DFT results

tetragonal Ti2Pd9Ge (space group P4/mmm, No. 123), Zn incorporated on the Pd sublattice (site 3 of 4), 1 in every 36 substituted
functional: r2SCAN
lattice constant a: 3.906 Å
lattice constant c: 11.60 Å
mean distance from the doped site to its 12 nearest neighbours: 2.730 Å
change in volume per atom: -0.084 %

rhombohedral Na2CaGeCl6 (space group R3, No. 146), Br incorporated on the Cl sublattice (site 1 of 2), 1 in every 24 substituted
functional: HSE06
lattice constant a: 6.994 Å
lattice constant c: 18.68 Å
mean distance from the doped site to its 4 nearest neighbours: 2.886 Å
change in volume per atom: 0.689 %

AlZn7S5Te3 (space group P1), far pair
functional: PBEsol
lattice constant a: 7.932 Å
lattice constant b: 7.928 Å
lattice constant c: 13.55 Å
shortest distance between the two Al atoms: 5.428 Å

trigonal Hf2S3Se (space group P3m1, No. 156), Cl incorporated on the S sublattice (site 1 of 3), 1 in every 12 substituted
functional: r2SCAN+D3(BJ)
lattice constant a: 3.638 Å
lattice constant c: 11.95 Å
mean distance from the doped site to its 3 nearest neighbours: 2.657 Å
change in volume per atom: -0.295 %

rhombohedral PdZnF6 (space group R-3, No. 148)
functional: r2SCAN
lattice constant a: 4.954 Å
lattice constant c: 13.65 Å
density: 4.909 g/cm³
mean distance to the nearest neighbour: 1.932 Å
shortest distance between two atoms: 1.921 Å
experimental value: a = 4.95, c = 13.69 Å (LiSbF6 type), density = 4.9 g/cm³ (LiSbF6 type, X-ray)

orthorhombic YScO3 (space group Imma, No. 74), Ba incorporated on the Y sublattice, 25% Ba substitution
functional: r2SCAN
lattice constant a: 5.673 Å
lattice constant b: 8.159 Å
lattice constant c: 5.611 Å
mean distance from the doped site to its 5 nearest neighbours: 2.591 Å
change in volume per atom: 3.822 %

MgTiCu4In2 (space group P4/mmm), Pd substituting for Cu, 1 in 16
functional: r2SCAN
lattice constant a: 4.448 Å
lattice constant c: 6.210 Å
mean distance from the doped site to its 14 nearest neighbours: 2.901 Å
change in volume per atom: 0.633 %

Ta4GaGeC2 (space group P-6m2), V substituting for Ta (site 2 of 2), 1 in 16
functional: r2SCAN
lattice constant a: 3.169 Å
lattice constant c: 12.90 Å
mean distance from the doped site to its 3 nearest neighbours: 2.089 Å
change in volume per atom: -0.921 %

trigonal TaMoSSe3 (space group P3m1, No. 156)
functional: r2SCAN+D3(BJ)
lattice constant a: 3.344 Å
lattice constant c: 25.58 Å

full-Heusler MnCo2Sn, Ga incorporated on the Sn sublattice, 1 in every 8 substituted
functional: r2SCAN
lattice constant a: 5.920 Å
mean distance from the doped site to its 8 nearest neighbours: 2.503 Å
change in volume per atom: -1.532 %

orthorhombic Ge3Si (space group Pmm2, No. 25)
functional: HSE06
lattice constant a: 3.959 Å
lattice constant b: 6.527 Å
lattice constant c: 6.852 Å
density: 4.614 g/cm³
mean distance to the nearest neighbour: 2.408 Å
shortest distance between two atoms other than H: 2.376 Å

Mg4PdAg2 (space group R-3m)
functional: r2SCAN
lattice constant a: 4.584 Å
lattice constant c: 22.05 Å

Pd2CuIn (space group I4/mmm)
functional: r2SCAN
lattice constant a: 4.095 Å
lattice constant c: 7.263 Å

Mn2Ni5Si (space group Pbam)
functional: PBEsol
lattice constant a: 4.951 Å
lattice constant b: 9.817 Å
lattice constant c: 3.625 Å

orthorhombic Zn2InPN4 (space group Pmn21, No. 31)
functional: r2SCAN
lattice constant a: 6.389 Å
lattice constant b: 5.513 Å
lattice constant c: 5.226 Å

trigonal Ba3CaFe2O9 (space group P-3m1, No. 164), Ga incorporated on the Fe sublattice, 1 in every 6 substituted
functional: r2SCAN
lattice constant a: 5.743 Å
lattice constant c: 7.096 Å
mean distance from the doped site to its 6 nearest neighbours: 2.083 Å
change in volume per atom: 3.005 %